Calculations on full-Heusler Co₂MnGa ((111)-plane biaxial strain: -1%) with DFT-HSE06 (remark: doubtful) yield a cell volume per atom of 13.3 Å3/atom.
Calculations on vanadium dioxyfluoride (Imma) with GAM yield a cell volume per atom of 12.9 Å3/atom.
Calculations on RuRh2Pt (P4/mmm) with DFT-r2SCAN yield a cell volume per atom of 14.0 Å3/atom.
With DFT-PBEsol, we obtain for TiRuCoGa (F4̄3m) (at 4 GPa) a cell volume per atom of 12.6 Å3/atom.
Calculations on ScIrGa2 (Cmcm) (-3% uniaxial strain along [010]) with PET-OMat-S (machine-learned potential) yield a cell volume per atom of 17.0 Å3/atom.
With AM05, we obtain for delafossite PdCoO₂ a cell volume per atom of 10.1 Å3/atom.
With DFT-r2SCAN, we obtain for Zn₃HgSe₂STe (Pm) a cell volume per atom of 24.9 Å3/atom.
Calculations on TiTaSi (P4/nmm) with DFT-PBEsol yield a cell volume per atom of 16.2 Å3/atom.
With r2SCAN+D3(BJ)+SOC, we obtain for CdHgTe₂ (P4̄m2) (4/4 superlattice) a cell volume per atom of 34.6 Å3/atom.
With DFT-r2SCAN, we obtain for Ti₂NbSn (Ama2) a cell volume per atom of 18.1 Å3/atom.
Calculations on SnGeMoSiO₆ (R3) with r2SCAN+rVV10 yield a cell volume per atom of 13.9 Å3/atom.
Calculations on LaMn₂AlGaC (P4mm) with MACE-MPA-0 (machine-learned potential) yield a cell volume per atom of 15.3 Å3/atom.